Calculations on a surface Al atom (bonded to 6 Ni and 4 Al, and to C of the adsorbate; 0.1 Å below the adsorbate-free surface's top heavy atom; one of 2 alike) beside intact adsorbed C2H2 on clean (110)-oriented NiAl surface (surface coverage 1.08 nm⁻²) with RPBE ΔSCF on r2SCAN+rVV10 geometries (remark: its lab check passed, but had no case like this; its calibration, in a metal, may not carry over) yield an Al 2p3/2 binding energy (referenced to the Fermi level, calibrated to one measured line) of 72.40 eV. Calculations on the reaction Ti(NMe2)4 → Ti(NMe2)3* + NMe2* (Ti(NMe2)4 = tetrakis(dimethylamido)titanium) at a full inhibitor layer of acetylacetone (enol) (bound by Hacac → C5H7O2* + ½ H2; 2.5 per nm²), less one molecule per cell, on pristine Ru(0001) (surface cell area 1.57 nm², p = 10 Pa) with transition-state theory on rev-vdW-DF2//r2SCAN+rVV10 (remark: not checked against measurements; from a constrained structure, not a true saddle; the inhibitors move aside, over an unknown barrier; with estimated vibrations) yield a log10[k(250 °C)/s⁻¹] for the adsorbed precursor state reacting of -9.9. With r2SCAN, we obtain for a Ga atom (bonded to 4 O at 1.83 to 1.96 Å) in amorphous multicomponent oxide with In, Ga and Zn cations in a mole ratio of 3:2:1 (pristine structure from quench run 1) (remark: such values missed their lab check; a learned potential made the glass) a ⁷¹Ga C_Q of -24.4 MHz and a quadrupolar asymmetry parameter ηQ of 0.53. With HSE06+D3(BJ)//r2SCAN+rVV10, we obtain for 4-atom Pt nanocluster on ML h-BN (prior to any reaction with the substrate) (remark: the same calculation in r2SCAN+rVV10 missed its lab check; a much lower form may have been missed; the flat form may be barely stable, or a saddle) an energy of the heaped or upright form less the flat-lying form of -2.23 eV. With r2SCAN+rVV10, we obtain for a Mo monomer on a pseudomorphic Ru monolayer supported on Mo(110) (remark: the added element's arrangement is assumed) a shortest distance to an Ru atom at the most stable adsorption site of 2.35 angstrom, a Δz from the clean surface's topmost atom, at the most stable binding site of 1.29 angstrom, a q_Bader at the most stable adsorption site of 0.46 e and an abs(μ_spin) on the adatom (Hirshfeld, lowest site) of 0.00 μB. Calculations on interstitial H near the interface of HfO2/SiO2 on Si0.5Ge0.5(001) strained to Si (3.0 Å into the amorphous SiO2 from interface 2, the first interface of SiO2 with HfO2, bonded to 1 O at charge +1, bonded to 1 Si at charge -1) with HSE06 (remark: one site in one model; shallow levels aren't counted) yield a stable charge state across the Si0.5Ge0.5 band gap of -1 e. Calculations on the elementary step CHCHCHCHC(ads) → CHCHCHCH(ads) + C(ads) on tetragonal MoSi2(112) with Si termination with harmonic transition-state theory on optB88-vdW//rev-vdW-DF2 (remark: the same calculation in rev-vdW-DF2 missed its lab check on barriers; the surface itself rearranges; the barrier may be too low, as DFT didn't follow the whole path; the saddle is mainly another motion than the bond's breaking) yield a log10 of the forward rate constant in s⁻¹ at 200 °C of -10.0, a log10 of the forward rate constant in s⁻¹ at 300 °C of -5.8, a log10 of the forward rate constant in s⁻¹ at 400 °C of -2.8 and a common logarithm of the rate constant of the back reaction in s⁻¹ per site, at 300 °C and unit coverages of 4.1. Calculations on the gas-phase dissociative ionization e⁻ + BH3(OH2) → BH3 + H2O⁺ + 2 e⁻ with PBE0-D3(BJ)//ωB97X-D3(BJ) (remark: not checked against measurements) yield a 0 K thermochemical limit for the reaction of 12.95 eV. Calculations on surface-bound C2H2 on silicon-terminated TaSi2(10-12) with detailed balance with unit sticking on rev-vdW-DF2 (remark: this method missed its lab check on binding energies) yield a log10 of the rate constant for desorption in s⁻¹ at 200 °C of -10.1, a log10 of the rate constant for desorption in s⁻¹ at 300 °C of -5.3 and a log10 of the rate constant for desorption in s⁻¹ at 400 °C of -2.0. Calculations on the loss of Cl from the adsorbed amidinate complex Al(Me-amd)Cl to form Al(Me-amd)* + Cl* on CoAl(110) with a mixed Al–Co top layer (Me-amd: N,N'-dimethylacetamidinate) with optB88-vdW//rev-vdW-DF2 (remark: the same calculation in rev-vdW-DF2 missed its lab check) yield a transition-state energy relative to the adsorbed reactant of 0.20 eV. Calculations on a C atom (bonded to H, O and 2 C) of intact adsorbed iPrOH on hydroxyl-covered monoclinic ZrO2(-111) with a bridging OH density of 4.5 × 10¹⁴ cm⁻² (surface coverage 0.75 nm⁻²) with HSE06 ΔSCF on r2SCAN+rVV10 geometries (remark: not checked against measurements; a bond of the surface opens) yield a core-level C 1s binding-energy shift (relative to C bonded to H, O and 2 C in gaseous iPrOH) of -0.87 eV. Calculations on the dissociative attachment process e + SnFBr3 → Br + SnFBr2⁻ in the gas phase with CCSD(T)//ωB97X-D3(BJ) (remark: not checked against measurements) yield a 0 K thermochemical limit for the reaction of -1.07 eV.